We ran TASK on an O vacancy near the interface of amorphous Al2O3 on amorphous InGaZn4O7 (4.1 Å into the amorphous Al2O3 from interface 1, at a site bonded to 3 Al) (remark: one site in one model; shallow levels aren't counted; the defect moves or rebonds away from this site; a lower structure may be missing) and found that its most stable charge state over the full EF range of the a-InGaZn4O7 bandgap is 2 e.
When O vacancy with added F near the amorphous HfO2/amorphous InGaZn4O7 interface (distance from interface 2 into the amorphous InGaZn4O7: 0.1 Å) is calculated with HISS (remark: one site in one model; shallow levels aren't counted), the most stable charge state over the full EF range of the a-InGaZn4O7 bandgap is 1 e.